First-principles data

Task: estimate the r²SCAN+rVV10 result for cubic LaCd(111) grown on trigonal HfS2(0001) (remark: this method failed a lab check: work of separation).
Answer: work of interfacial separation 1.50 J/m²

Task: estimate the r²SCAN+rVV10 result for delafossite PtCoO2(0001) grown on tetragonal NbPd3(112).
Answer: work of interfacial separation 5.89 J/m², shortest film–substrate distance 2.60 angstrom and junction contact potential 0.43 eV

Task: estimate the r²SCAN with HSE06 band edges result for MnSi/Si(111) (remark: this method failed its lab check).
Answer: Schottky barrier Φn 0.42 eV and Schottky barrier Φp 0.70 eV
In the lab, MnSi on Si shows a Schottky barrier for electrons of 0.76 eV.

Task: estimate the r²SCAN+rVV10 result for F-43m AlP(110) on I-42d CuInS2(110).
Answer: valence band step from CuInS2 to AlP -0.75 eV

Q: What does r²SCAN+rVV10 give for CoAl(110) on HfN(001) (rock salt structure)?
A: The work of separation (WoS) is 3.21 J/m², the Wad (capped at 2γ_metal) is 3.21 J/m², the Young–Dupré contact angle is 78 deg and the film–substrate separation is 2.22 angstrom.

Q: What does r²SCAN+rVV10 with HSE06 band edges give for cubic CsBr(110) grown on hexagonal MoSe2(0001)?
A: The valence band step from MoSe2 to CsBr is -0.96 eV and the conduction band step from MoSe2 to CsBr is 3.21 eV.

Q: What does HSE06 with r²SCAN's spin-orbit shift give for a GeH/Mo0.75W0.25Te2 heterobilayer?
A: The theoretical band gap Eg of Mo0.75W0.25Te2 is 1.328 eV and the theoretical band gap Eg of GeH is 1.952 eV.

Q: What does r²SCAN+rVV10 give for Cu2WS4 on phosphorene?
A: The interlayer adhesion energy is 14.38 meV/Å^2, the interfacial distance is 3.336 angstrom and the interface dipole is -0.012 eV.

Q: What does r²SCAN+rVV10 with HSE06 band edges give for P63/mcm Zr5Al3C(10-10) on R-3m AgScO2(0001) (remark: this method failed a lab check: a barrier's change between two metals on one substrate)?
A: The Schottky barrier Φn is 0.88 eV and the Schottky barrier Φp is 2.64 eV.

Task: estimate the HSE06 + SOC result for SiGe (Ge content 96.875%)/SiGe (Ge content 84.375%) on Si0.03125Ge0.96875(001).
Answer: conduction band step from Si0.03125Ge0.96875 to Si0.15625Ge0.84375 0.030 eV, valence band step from Si0.15625Ge0.84375 to Si0.03125Ge0.96875 0.080 eV, theoretical band gap Eg of Si0.03125Ge0.96875 0.746 eV and theoretical band gap Eg of Si0.15625Ge0.84375 0.856 eV

Q: What does r²SCAN+rVV10 give for Ir(111) deposited on rock salt-type TaN(001)?
A: The film–substrate separation is 2.20 angstrom.

Task: estimate the r²SCAN+rVV10 with HSE06 band edges result for tetragonal AlInP2(100) [zincblende (110)] grown on cubic ZrO2(110).
Answer: valence band step from ZrO2 to AlInP2 3.12 eV and conduction band step from ZrO2 to AlInP2 0.32 eV

Task: estimate the r²SCAN+rVV10 result for Ru(0001) on RuO2(110) (rutile structure).
Answer: work of separation (WoS) 2.62 J/m², Wad (capped at 2γ_metal) 2.62 J/m², Young–Dupré contact angle 101 deg and film–substrate separation 1.41 angstrom

Q: What does r²SCAN+rVV10 give for Au(111) deposited on Bi2O3(−101) (remark: this method failed a lab check: a work of adhesion's change between two substrates)?
A: The work of separation (WoS) is 0.69 J/m², the Wad (capped at 2γ_metal) is 0.69 J/m² and the Young–Dupré contact angle is 116 deg.

Task: estimate the r2SCAN result for Sc3CoC4 on ZnTe(001).
Answer: interface energy -0.27 J/m²

Q: What does r²SCAN with HSE06 band edges give for La3Zr on amorphous Al2O3 (remark: a learned potential made the glass; doubtful)?
A: The Schottky barrier Φp is 4.986 eV.

Task: estimate the r²SCAN with HSE06 band edges result for V3Si/Si(110), with interfacial Te (remark: this method failed its lab check).
Answer: Schottky barrier Φn 0.15 eV and Schottky barrier Φp 0.97 eV

Q: What does r²SCAN+rVV10 give for tetragonal MgF2(100) grown on tetragonal SrO2(001)?
A: The work of interfacial separation is 0.25 J/m², the shortest film–substrate distance is 2.48 angstrom and the interface dipole is 0.07 eV.

Q: What does r²SCAN+rVV10 give for hexagonal Zn(0001) grown on cubic LaSe(100)?
A: The work of interfacial separation is 1.22 J/m², the shortest film–substrate distance is 2.78 angstrom and the junction contact potential is 2.04 eV.

Task: estimate the r²SCAN+rVV10 with HSE06 band edges result for I-42d CuGaTe2(110) on P4/nmm Ba2OTe(001).
Answer: valence band step from Ba2OTe to CuGaTe2 0.44 eV and conduction band step from Ba2OTe to CuGaTe2 -0.78 eV

Q: What does r2SCAN give for amorphous Al2O3 with a crystalline Re overlayer, with 7 interfacial O atoms per nm² (remark: a learned potential made the glass)?
A: The Φm,vac (separated metal slab) is 5.600 eV and the unrelaxed work of adhesion is 1.153 J/m².

Task: estimate the r²SCAN+rVV10 result for hexagonal BaNiO3(10-10) grown on rhombohedral Fe2O3(01-12).
Answer: work of interfacial separation 0.92 J/m², shortest film–substrate distance 2.04 angstrom and interface dipole -2.32 eV

Q: What does HSE06 + SOC give for AlGaN (Al content 6.25%)/AlN on AlN(0001) (remark: this method failed a lab check: barrier for holes)?
A: The valence band step from AlN to Al0.0625Ga0.9375N is 0.838 eV.

Task: estimate the r²SCAN+rVV10 result for rhombohedral GeTe(11-20) grown on hexagonal BeO(11-20).
Answer: work of interfacial separation 0.26 J/m², shortest film–substrate distance 3.19 angstrom and interface dipole -0.03 eV

Task: estimate the r2SCAN result for Hf5Si3/InAs(001).
Answer: interface energy 0.11 J/m²

Task: estimate the r²SCAN with HSE06 band edges result for ReSi/O-terminated diamond(110) (remark: this method failed its lab check).
Answer: Schottky barrier Φn 3.28 eV and Schottky barrier Φp 2.02 eV

Task: estimate the r²SCAN+rVV10 with HSE06 band edges result for hexagonal BN(0001) grown on cubic PbS(100).
Answer: valence band step from PbS to BN -2.28 eV

Q: What does HSE06 give for interfacial selenium impurity on germanium lattice sites, NiGe(101) on Ge(111) (1.79 × 10¹⁴ atoms per square centimeter) (remark: an idealized interface; the same calculation in r2SCAN failed its lab check)?
A: The electron Schottky barrier height is 0.37 eV and the Schottky barrier height for holes is 0.38 eV.

Q: What does r²SCAN+rVV10 give for orthorhombic Sc2Se3(001) grown on cubic GaSb(110)?
A: The work of interfacial separation is 0.35 J/m², the shortest film–substrate distance is 2.58 angstrom and the interface dipole is -0.31 eV.

Task: estimate the r²SCAN+rVV10 result for Pm-3m ScAl3(110) on F-43m BAs(110).
Answer: shortest film–substrate distance 2.18 angstrom and interface dipole -1.40 eV

Task: estimate the HSE06 result for interfacial phosphorus impurity on silicon lattice sites, Er3Si5(0001) on Si(111) (1.3 × 10¹⁴ atoms per square centimeter) (remark: a coarse k-mesh; a lone dopant may differ; an idealized interface; the same calculation in r2SCAN failed its lab check).
Answer: change in n-type Schottky barrier height (doped − undoped) 0.00 eV

Task: estimate the r²SCAN+rVV10 with HSE06 band edges result for P-6m2 WN(0001) on P63/mmc Zr2N2S(0001) (remark: this method failed a lab check: a barrier's change between two metals on one substrate).
Answer: Schottky barrier Φn -0.14 eV and Schottky barrier Φp 1.57 eV